formula & functional & remark & log10 of the forward rate constant in s⁻¹ (200 °C) & log10 of the forward rate constant in s⁻¹ (300 °C) & log10 of the forward rate constant in s⁻¹ (400 °C) & log10 of the backward rate constant in s⁻¹ (300 °C, per site at unit coverages) \\
\hline
elementary step CH3C(C)C(CH2)CH3* + * → CH3C(C)C(CH)CH3* + H* on Ru(0001) & harmonic transition-state theory on RPBE//rev-vdW-DF2 & - & 11.9 & 12.1 & 12.3 & 6.2 \\
*TiCl → *Ti + *Cl on TiSi2(021) (C49 phase, Si-terminated, a < c < b) & harmonic transition-state theory on RPBE//rev-vdW-DF2 & the surface itself rearranges & -4.3 & -1.5 & 0.5 & 7.1 \\
CH2CH* → CH2* + CH* on Mo(110) & harmonic transition-state theory on r2SCAN+rVV10//rev-vdW-DF2 & the same calculation in rev-vdW-DF2 missed its lab check on barriers; the barrier may be far too high, as the path may not begin at the reactant's lowest pose; only an estimate, as no saddle converged & 4.4 & 6.0 & 7.1 & -0.3 \\
elementary step CH3C(CH3)OH* + * → CH3C(CH2)OH* + H* on Cu(111) & harmonic transition-state theory on r2SCAN+rVV10//rev-vdW-DF2 & the same calculation in rev-vdW-DF2 missed its lab check on barriers & 9.3 & 10.2 & 10.8 & 6.0 \\